Calculated properties

strontium scandium oxide Sr2Sc2O5 (space group C2/m) by DFT (r2SCAN) → electron polaron coupling constant α 2.71, conduction-band polaron binding energy 188 meV, electron effective mass including polaronic renormalisation 1.6 m0, Fröhlich coupling constant α for holes 4.04, hole-polaron binding energy E_b 285 meV, average longitudinal optical (LO) phonon energy 66 meV
SnHPO4 (space group P21/c) by r²SCAN+rVV10 and r²SCAN → electron polaron coupling constant α 4.08, conduction-band polaron binding energy 193 meV, electron effective mass including polaronic renormalisation 2.1 m0, Fröhlich coupling constant α for holes 5.39, hole-polaron binding energy E_b 257 meV, average longitudinal optical (LO) phonon energy 44 meV
strontium bismuth oxide Sr6Bi2O11 (space group P1) by DFT (r2SCAN) → electron polaron coupling constant α 2.39, conduction-band polaron binding energy 126 meV, electron effective mass including polaronic renormalisation 0.98 m0, average longitudinal optical (LO) phonon energy 51 meV
chalcopyrite ZnGeP2 (space group I-42d) by DFT (r2SCAN) → electron polaron coupling constant α 0.138, conduction-band polaron binding energy 6.3 meV, electron effective mass including polaronic renormalisation 0.38 m0, Fröhlich coupling constant α for holes 0.132, hole-polaron binding energy E_b 6.1 meV, average longitudinal optical (LO) phonon energy 46 meV